{"formula": "Ag2 Ga1 Ge1 Sr1", "sg": "I4mm", "xc": "DFT-PBEsol", "elastic constant C33 [GPa]": 111.7, "elastic constant C44 [GPa]": 35.19, "Poisson's ratio (Hill average)": 0.307, "longitudinal speed of sound in a polycrystal [km/s]": 3.964, "transverse speed of sound in a polycrystal [km/s]": 2.090, "elastic Debye temperature [K]": 252.4}